formula, symmetry, method, result
CaSc2Te4, P2/m, r2SCAN+rVV10, Ca phonon band center 163 cm⁻¹; Sc phonon band center 181 cm⁻¹; Te phonon band center 99 cm⁻¹
Mg6CoMnO8, P4/mmm, r2SCAN+U, Mg phonon band center 331 cm⁻¹; Co phonon band center 228 cm⁻¹; Mn phonon band center 231 cm⁻¹; O phonon band center 425 cm⁻¹